DFT results

When Ga1 Ge1 Pd2 [P2_1] is calculated with r2SCAN meta-GGA, the net moment is 0.00 μB/atom. When Na9CaZr24N36 [P2] is calculated with r2SCAN meta-GGA, the net moment is 0.00 μB/atom. We ran r2SCAN meta-GGA on Ni1 Pt3 W2 [P2_1/m] and found that its net moment is 0.00 μB/atom. When O8 Rb5 Sc4 [Cmmm] is calculated with r2SCAN+rVV10, the net moment is 0.00 μB/atom. We ran GGA-PBEsol on Pb3HgRu4O14 [R-3m] (remark: the magnetic order is undecided) and found that its net moment is 0.04 μB/atom. We ran r2SCAN meta-GGA on Ge3 O14 Ti1 Y4 [R-3m] and found that its net moment is 0.00 μB/atom. We ran r2SCAN meta-GGA on Al3 C4 Sc1 Si1 [P3m1] and found that its net moment is 0.00 μB/atom. When Al1 Co8 Fe7 [Pm-3m] is calculated with r2SCAN meta-GGA, the net moment is 2.15 μB/atom. When Cu1 N2 O6 [I4_1/a] is calculated with r2SCAN+U (remark: the magnetic order is undecided), the net moment is 0.11 μB/atom. We ran r2SCAN meta-GGA on Co3 Ir2 Ni1 [C2/m] and found that its net moment is 1.23 μB/atom. We ran HSE06+D3 on Cs1 K2 Sb1 [F-43m] and found that its net moment is 0.00 μB/atom. We ran r2SCAN+rVV10 on Er2 Hg3 Na2 [I4/mmm] (remark: 4f moments left out) and found that its net moment is 0.00 μB/atom. When Ca3 Mg1 S4 [Pm-3m] is calculated with r2SCAN+rVV10, the net moment is 0.00 μB/atom. When FeZr4Ru3Te4 [P-43m] is calculated with r2SCAN+rVV10, the net moment is 0.00 μB/atom. We ran HSEsol on Ag12 Ca5 Cd1 Te12 [P-1] and found that its net moment is 0.00 μB/atom. When Pd3 Zn1 [Pm-3m] is calculated with r2SCAN meta-GGA, the net moment is 0.00 μB/atom. When O12 Sn5 Ti1 [P2/c] is calculated with r2SCAN+rVV10, the net moment is 0.00 μB/atom. We ran r2SCAN meta-GGA on LiCa3GdPd11O16 [Cm] (remark: the magnetic order is undecided) and found that its net moment is 0.22 μB/atom. We ran r2SCAN meta-GGA on Ca3 Cd1 O14 Ta4 [R-3m] and found that its net moment is 0.00 μB/atom. We ran r2SCAN meta-GGA on Co2 P1 Si3 [Pn-3m] and found that its net moment is 0.00 μB/atom. When Al3 B12 Nb1 Ta2 [P6/mmm] is calculated with r2SCAN meta-GGA, the net moment is 0.00 μB/atom. When Ba2Os2Cu4P5 [I4/mmm] is calculated with GGA-PBEsol, the net moment is 0.00 μB/atom. When Co1 Li1 O8 V4 [F-43m] is calculated with r2SCAN meta-GGA, the net moment is 0.29 μB/atom. When B4 C17 Ti14 W4 [R-3m] is calculated with r2SCAN meta-GGA, the net moment is 0.00 μB/atom.